Computed values

r²SCAN+U gives SrFeOsO6 (P312, No. 149) a D(EF) with spin-orbit interaction of 0.22 per eV per atom.

r2SCAN gives Ba2NiZnN (P4/mmm, No. 123) a N(EF) of 0.49 per eV per atom.

r²SCAN+rVV10 gives magnesium telluride (Pmmn, No. 59) a mean net atomic charge of Mg from Bader analysis of 1.61 e and a mean net atomic charge of Te from Bader analysis of -1.61 e.

r2SCAN predicts that La2PdAg3 (Pmm2, No. 25) has a La 5d PDOS per atom integrated over occupied states of 2.2, an occupied La 5d band center relative to the Fermi level of -2.17 eV, a La 4f PDOS per atom integrated over occupied states of 0.2, an occupied La 4f band center relative to the Fermi level of -2.05 eV, a Pd 4d PDOS per atom integrated over occupied states of 9.3 and an occupied Pd 4d band center relative to the Fermi level of -2.88 eV.

r2SCAN predicts that Ca3Pd4Ga2 (C2/m, No. 12) has a R(450 nm) of 48 %, a R(550 nm) of 56 %, a R(633 nm) of 61 % and a R(650 nm) of 63 %.

r2SCAN gives Ta8Nb3W2 (P-1, No. 2) a second-order elastic constant C11 of 298 GPa, a second-order elastic constant C12 of 161 GPa, a second-order elastic constant C13 of 169 GPa, a second-order elastic constant C22 of 305 GPa, a second-order elastic constant C23 of 163 GPa and a second-order elastic constant C33 of 296 GPa.

r2SCAN predicts that CaZn3Si2 (C2/m, No. 12) has a ħω_p (intraband, unscreened) of 3.02 eV, an unscreened plasma energy (minimum over polarisation directions) of 2.51 eV, an energy of the lowest plasmon mode of 14.32 eV, a solar absorptance of an opaque sample of 46 %, a visible light transmission (VLT) through a 10 nm film of 17 % and a width of the hyperbolic frequency range of 0.00 eV.

r2SCAN predicts that Ba3PbTa2O9 (P-3m1, No. 164) has a Ta 5d PDOS per atom integrated over occupied states of 2.4, a centroid of the occupied Ta 5d PDOS (E_VBM = 0) of -4.38 eV, an O 2p PDOS per atom integrated over occupied states of 5.0 and a centroid of the occupied O 2p PDOS (E_VBM = 0) of -3.00 eV.

r²SCAN+rVV10 gives RbPuSn2F8 (P2/m, No. 10) a Vzz at the Rb nucleus of -4.05 ×10²¹ V/m², a rubidium electric field gradient (EFG) asymmetry parameter of 0.07, a magnitude of CQ(Rb) of 13.1 MHz, a frequency of the uppermost Rb NQR line of 6.53 MHz, a Vzz at the Sn nucleus of -20.7 ×10²¹ V/m² and a tin electric field gradient (EFG) asymmetry parameter of 0.01.

r²SCAN+SOC predicts that BaLaAuSe3 (Cmcm, No. 63) has a depth of the split-off band below the valence-band maximum of 0.16 eV, a VB spin splitting of 0.00 meV, a linear-in-k valence-band spin-splitting parameter of 0.00 eV Å, a spin-orbit-induced spin splitting in the conduction band of 0.00 meV and a spin-splitting coefficient α for conduction electrons of 0.00 eV Å.

r²SCAN+rVV10 gives BaPb2Cl6 (P-31m) a centroid of the occupied Cl 3p PDOS (E_VBM = 0) of -1.78 eV.

r²SCAN+SOC predicts that K2ThMo3O12 (C2/c) has a VB spin splitting of 0.00 meV, a linear-in-k valence-band spin-splitting parameter of 0.00 eV Å, a spin-orbit-induced spin splitting in the conduction band of 0.00 meV and a spin-splitting coefficient α for conduction electrons of 0.00 eV Å.